Calculations on the reaction Ge-Se + CH3OH → Ge-OCH3 + H-Se of one molecule with one Ge-Se bond in GeSe glass (at one 2.41 Å bond picked for a low transition state and for a low product, with the attacked Ge bonded to 1 Se and 3 Ge, and the leaving Se to 2 Ge at an angle of 113° to the bond, with the molecule beside it, before it reacts) with r²SCAN+rVV10 (remark: a learned potential made the glass) yield a distance from the attacked Ge to the leaving Se of 2.42 Å, a distance from the attacked Ge to the molecule's O of 5.31 Å, a distance from the molecule's O to the transferred H of 0.98 Å and a distance from the leaving Se to the transferred H of 5.29 Å.

Calculations on the reaction Ge-Se + HBr → Ge-Br + H-Se of one molecule with one Ge-Se bond in GeSe2 glass (at one 2.51 Å bond picked as typical, with the attacked Ge bonded to 3 Se and 1 Ge, and the leaving Se to 3 Ge at angles of 105° and 111° to the bond, with the molecule beside it, before it reacts) with r²SCAN+rVV10 (remark: a learned potential made the glass) yield a distance from the attacked Ge to the leaving Se of 2.50 Å, a distance from the attacked Ge to the molecule's Br of 3.84 Å, a distance from the molecule's Br to the transferred H of 1.50 Å and a distance from the leaving Se to the transferred H of 3.33 Å.